Computed values

Crystal, Symmetry, Case, Method, Remark, Formation energy per atom [eV atom⁻¹]
Cd2SiGeO6, R-3, "R-3 configuration, 0% heteroatomic pairs", DFT-PBEsol, -, -1.8
LaAgIn5, P4/mmm, -, optB88-vdW, -, -0.3
TiLi2K2Se4, C222, -, DFT-PBEsol, -, -1.2
Ti2SnN, P63/mmc, -, N12, -, -1.1
AlPd3PtNi3, C2/c, -, PET-OMat-S (machine-learned potential), -, -0.3
TaBaNO2, P4/mmm, -, DFT-PBEsol, -, -2.5
Hf4TiCr, Amm2, -, hybrid DFT (HSE06), doubtful: it includes the strain energy of another functional's geometry, 0.3
Pt5ZnSi, P4/mmm, -, r2SCAN+SOC, -, -0.5
BiSnNi2Au2, Cmcm, -, DFT (r2SCAN), -, 0.0
Pt3Sc2Mg2, R-3m, -, TPSS, doubtful: it includes the strain energy of another functional's geometry, -0.9
PbPt5P, P4/mmm, -, hybrid DFT (HSE06), doubtful: it includes the strain energy of another functional's geometry, -0.4
MgBaS2, Pmmn, -, DFT-PBEsol, -, -1.8